First-principles data

MgZnS2 (P-4m2), S vacancy by HSE06 (remark: further charges may be stable) -> transition level above valence band (+2/0) 2.03 eV, transition level below conduction band (+2/0) 1.78 eV, transition level above valence band (0/-1) 3.57 eV, transition level below conduction band (0/-1) 0.24 eV
(011)-oriented AgNb3O8 surface (Ibam, no. 72), outermost layer O, subsurface O and 2 O, from the bulk band edges by HSE06 -> electron affinity 4.94 eV
sinoite (Si2N2O), vacancy–O defect pair (V_N–O_N) by PBE0 (remark: O_N–v_N(-4) may not be converged; at or just beyond a band edge in HSE06) -> transition level above valence band (-2/-4) 7.17 eV, transition level below conduction band (-2/-4) 0.19 eV
GaVO4 (Cmcm, no. 63), Si dopant on a Ga site by HSE06 (remark: further charges may be stable) -> transition level above valence band (+1/0) 3.71 eV, transition level below conduction band (+1/0) 1.06 eV
Mn6Ga29 (P-1, no. 2), neutral missing Ga atom, 2i site at (0.05, 0.9, 0.02), Ga-rich conditions by r²SCAN -> formation energy 0.19 eV
(001)-oriented Ni3PdSi4 surface (Pmm2, no. 25), outermost layer 2 Ni, subsurface 2 Si by r²SCAN -> work function 4.14 eV
theta-Al2O3 (C2/m, no. 12), H–Si defect pair (H_i–Si_Al) by r²SCAN -> metastable transition level above valence band (+2/+1) 3.94 eV, metastable transition level above valence band (+1/0) 1.49 eV
TiO(SO4) (Pnma, no. 62), (001)-oriented surface, outermost layer O, subsurface Ti, from the bulk band edges by r²SCAN -> ionization energy 7.01 eV
Sr3In2P4 (Pnnm, no. 58), P antisite on the In site by r2SCAN+rVV10 with HSE06 band edges (remark: further charges may be stable) -> transition level above valence band (+2/0) 0.64 eV, transition level below conduction band (+2/0) 0.69 eV, transition level above valence band (0/-2) 1.15 eV, transition level below conduction band (0/-2) 0.18 eV
SrAgSF (P4/nmm, no. 129), O dopant on a F site by HSE06 (remark: further charges may be stable; The perfect crystal gains by a distortion that a defect or a carrier set off in another calculation, so it is probably unstable at 0 K, and these numbers are for the undistorted form) -> transition level above valence band (0/-1) 0.05 eV, transition level below conduction band (0/-1) 2.27 eV
1T-TiSeS (P3m1, no. 156) by r2SCAN+rVV10 -> theoretical band gap 0.00 eV
Sr2SnO4 (Cmce, no. 64), Cr dopant on a Sn site, in the growth limit that most favours this defect by r2SCAN with HSE06 band edges -> formation energy with Fermi level at valence band top (charge +2) -2.35 eV, formation energy with Fermi level at valence band top (charge +1) -1.39 eV, formation energy with Fermi level at valence band top (charge 0) 0.28 eV, formation energy with Fermi level at valence band top (charge -1) 2.77 eV
Ba2ZnO3 (C2/c), O vacancy, site 4e at 0 0.0 0.25 by HSE06 (remark: further charges may be stable) -> transition level above valence band (+2/+1) 2.18 eV, transition level below conduction band (+2/+1) 2.23 eV, transition level above valence band (+1/0) 2.35 eV, transition level below conduction band (+1/0) 2.06 eV
(11-20)-oriented Sc3MoO6 surface (R-3, no. 148), outermost layer O, subsurface 2 Sc and, on the other side, outermost layer O, subsurface Sc by r2SCAN+U -> mean surface energy 1.58 J/m², filled surface states above valence top 1.47 eV, empty surface states below conduction bottom 0.72 eV, mean tensile surface stress averaged over directions 0.8 N/m
cubic Sc2O3 (Ia-3, no. 206), P dopant on an O site by HSE06 (remark: further charges may be stable) -> transition level above valence band (+3/+1) 2.55 eV, transition level below conduction band (+3/+1) 3.17 eV, transition level above valence band (+1/-1) 3.63 eV, transition level below conduction band (+1/-1) 2.08 eV
(010)-oriented Mg8Pd2Zn surface (C2/m, no. 12), outermost layer Mg8Pd2Zn, subsurface Mg8Pd2Zn by r²SCAN -> work function 3.81 eV
(10-12)-oriented ErZnAl surface (P63/mmc, no. 194), outermost layer ZnAl, subsurface 2 Er by r²SCAN -> tensile surface stress averaged over directions 0.6 N/m
TiO2, O migration by the vacancy mechanism, rutile, charge +2 by RPA+ on HSE06's orbitals (remark: not checked against measurements) -> migration barrier (one hop, over the second shortest distance, 2.78 Å) 1.28 eV
(01-1)-oriented BaRh2(P2O7)2 surface (P-1, no. 2), outermost layer O (out of RhO), subsurface Rh (out of RhO) and O by r²SCAN -> surface energy 0.92 J/m2
(101)-oriented AgCuIn2Se4 surface (I-42m, no. 121), outermost layer Ag, subsurface Se by r2SCAN+rVV10 -> work function 4.30 eV
SrMg3SiN4 (I41/a, no. 88), Sr antisite on the Mg site, 16f position, fractional coordinates 0.03, 0.4, 0.06, synthesis conditions most favouring the defect by r2SCAN with HSE06 band edges -> formation energy with Fermi level at valence band top (charge +1) 0.67 eV, formation energy with Fermi level at valence band top (charge 0) 1.47 eV, formation energy with Fermi level at valence band top (charge -1) 5.24 eV, formation energy with Fermi level at valence band top (charge -2) 9.18 eV
(10-10)-oriented EuCo2Al9 surface (P6/mmm, no. 191), outermost layer half a layer of EuAl, subsurface 2 Al by r²SCAN -> outer atoms move out from slab middle (Eu) -0.64 Å, outer atoms move out from slab middle (Al) 0.12 Å
Al4CO4 (Cmc21, no. 36), C antisite on the O site, 4a site (0, 0.2, 0.84), most favorable growth conditions for the defect by r2SCAN with HSE06 band edges -> formation energy with Fermi level in mid gap 3.84 eV
CaF2 (Pnma, no. 62), Cl dopant on a F site, crystallographic site 4c, frac. coords. [0.48, 0.25, 0.84] by r2SCAN with HSE06 band edges -> unpaired electrons (charge +3) 1, unpaired electrons (charge +2) 0.00, unpaired electrons (charge +1) 1, unpaired electrons (charge 0) 0.00
GaN1−xSbx (x = 0.022) (F-43m, no. 216), random alloy by HSE06 -> theoretical band gap 2.06 eV
(0001)-oriented AgAsSeO6 surface (P312, no. 149), outermost layer half a layer of Ag, subsurface 3 O by r²SCAN -> outer atoms move out from slab middle (Ag) -0.32 Å
MnAu4 (I4/m, no. 87) by r²SCAN -> sizes of spin moments (with spin-orbit coupling, Mn) 4.27 μB, net spin moment (with spin-orbit coupling) 4.30 μB per formula unit
(10-11)-oriented Rh3Se8 surface (R-3, no. 148), outermost layer 2 Se, subsurface 2 Rh by r²SCAN -> work function 4.66 eV
MgSb2O4 (P42/mbc), interstitial Sb by HSE06 (remark: further charges may be stable) -> transition level above valence band (+3/+1) 1.84 eV, transition level below conduction band (+3/+1) 1.59 eV, transition level above valence band (+1/0) 2.20 eV, transition level below conduction band (+1/0) 1.23 eV, transition level above valence band (0/-1) 2.65 eV, transition level below conduction band (0/-1) 0.77 eV
BaRh2Ge4S6 (Pbca, no. 61), As dopant on a S site, Wyckoff 8c, x = 0.13, y = 0.22, z = 0.88, in the chemical potential limit that most favors the defect by r2SCAN with HSE06 band edges -> formation energy with Fermi level in mid gap 0.67 eV
tetragonal ZrO2, H interstitial migration, singly positive by r²SCAN -> migration barrier (in all three dimensions) 0.36 eV
Co2Ga3 (P-3m1), (0001) surface, ending in Ga over Co by r²SCAN -> outer atoms move out from slab middle (Ga) -0.07 Å